When Ge3Si6Sn (space group Imm2) is calculated with HSE06, the lattice constant a is 3.960 Å, the lattice constant b is 3.960 Å, the lattice constant c is 28.10 Å, the density is 3.807 g/cm³, the mean distance to the nearest neighbour is 2.407 Å and the shortest distance from Ge to its first shell of neighbours is 2.401 Å. When As2CdGe2P2Zn (space group C2) is calculated with HSE06, the lattice constant a is 8.070 Å, the lattice constant b is 11.06 Å, the lattice constant c is 5.686 Å, the density is 4.913 g/cm³, the mean distance to the nearest neighbour is 2.401 Å and the β of the conventional cell is 134.6 °. We ran HSE06 on CuMnRbTe2 (space group I-4m2) (uniaxial strain ε = -2.4% along [001]) and found that its lattice constant a is 4.435 Å, its lattice constant c is 15.06 Å, its density is 5.147 g/cm³, its mean distance to the nearest neighbour is 2.954 Å, its shortest distance from Mn to its first shell of neighbours is 2.741 Å and its longest distance from Mn to its first shell of neighbours is 3.136 Å. We ran PBEsol on Ag4Pd3Sr2 (space group Fmmm) and found that its lattice constant a is 5.400 Å, its lattice constant b is 9.497 Å, its lattice constant c is 13.83 Å, its density is 8.673 g/cm³ and its mean distance to the nearest neighbour is 2.831 Å. We ran r²SCAN on Ni3Ti2V (space group R-3m) (uniaxial strain ε = +2% along [1-100]) and found that its lattice constant a is 4.892 Å, its lattice constant c is 11.43 Å, its density is 6.866 g/cm³, its mean distance to the nearest neighbour is 2.481 Å, its shortest distance from Ni to its first shell of neighbours is 2.365 Å and its longest distance from Ni to its first shell of neighbours is 2.446 Å. We ran r²SCAN on CuRuW (space group I4mm) ((110) in-plane biaxial strain of -2%) and found that its lattice constant a is 3.125 Å, its lattice constant c is 8.230 Å, its density is 14.40 g/cm³, its mean distance to the nearest neighbour is 2.567 Å, its shortest distance from W to its first shell of neighbours is 2.573 Å and its longest distance from W to its first shell of neighbours is 3.125 Å. We ran r²SCAN on Ba2IrO6Pt (space group Fm-3m) and found that its lattice constant a is 8.139 Å, its density is 9.338 g/cm³ and its mean distance to the nearest neighbour is 2.193 Å. We ran r²SCAN on Ge2IrNi3Si2 (space group Pm) (uniaxial strain ε = -1.2% along [001]) and found that its lattice constant a is 5.280 Å, its lattice constant b is 3.437 Å, its lattice constant c is 5.821 Å, its density is 8.956 g/cm³, its mean distance to the nearest neighbour is 2.330 Å and its shortest distance from Ni to its first shell of neighbours is 2.266 Å. We ran r²SCAN on CoNi6Sb (space group P4/mmm) and found that its lattice constant a is 3.605 Å, its lattice constant c is 7.166 Å, its density is 9.501 g/cm³, its mean distance to the nearest neighbour is 2.486 Å, its shortest distance from Ni to its first shell of neighbours is 2.464 Å and its longest distance from Ni to its first shell of neighbours is 2.621 Å. We ran HSE06 on Sc2YAlN4 (space group P4mm) and found that its lattice constant a is 3.219 Å, its lattice constant c is 9.010 Å, its density is 4.658 g/cm³ and its mean distance to the nearest neighbour is 2.122 Å. We ran r2SCAN+D3(BJ) on As4Se2S3 (space group C2/c) and found that its lattice constant a is 9.988 Å, its lattice constant b is 11.15 Å, its lattice constant c is 8.751 Å, its density is 3.997 g/cm³, its mean distance to the nearest neighbour is 2.296 Å and its β of the conventional cell is 109.2 °. We ran r2SCAN+D3(BJ) on BrGeP (space group P6_3mc) (pressure: 3 GPa) and found that its lattice constant a is 3.570 Å, its lattice constant c is 11.66 Å, its density is 4.734 g/cm³, its mean distance to the nearest neighbour is 2.492 Å, its shortest distance from P to its first shell of neighbours is 2.321 Å and its longest distance from P to its first shell of neighbours is 2.321 Å. When Mo3O16WZr2 (space group P1) ((001) in-plane biaxial strain of -1%) is calculated with r²SCAN, the lattice constant a is 6.921 Å, the lattice constant b is 6.927 Å, the lattice constant c is 7.489 Å, the density is 5.325 g/cm³, the mean distance to the nearest neighbour is 1.832 Å and the shortest distance from W to its first shell of neighbours is 1.718 Å. We ran r²SCAN on BaRh3Zn2 (space group P6/mmm) and found that its lattice constant a is 5.624 Å, its lattice constant c is 3.956 Å, its density is 8.839 g/cm³, its mean distance to the nearest neighbour is 2.674 Å, its shortest distance from Ba to its first shell of neighbours is 3.247 Å and its longest distance from Ba to its first shell of neighbours is 3.438 Å. We ran PBEsol on GaIn8Si (space group P1) and found that its lattice constant a is 5.777 Å, its lattice constant b is 5.902 Å, its lattice constant c is 7.833 Å, its density is 7.029 g/cm³ and its mean distance to the nearest neighbour is 2.888 Å. We ran r²SCAN on BiCa2MnO6 (space group C2/m) (uniaxial strain ε = -1.6% along [010]) and found that its lattice constant a is 9.561 Å, its lattice constant b is 5.505 Å, its lattice constant c is 5.660 Å, its density is 5.916 g/cm³, its mean distance to the nearest neighbour is 2.030 Å and its shortest distance from O to its first shell of neighbours is 1.902 Å.